Bi3AsSe3O4 (Amm2, orthorhombic) | SevenNet-l3i5 (machine-learned potential) (remark: doubtful: the cell and its end members may not have kept one structure) | formation energy referenced to the Amm2 phases of Bi4Se3O4 and As4Se3O4: -1.806 meV per atom
BiAs3Se3O4 (Amm2, orthorhombic) | PBEsol (remark: doubtful: the cell and its end members may not have kept one structure) | formation energy referenced to the Amm2 phases of Bi4Se3O4 and As4Se3O4: 28.23 meV per atom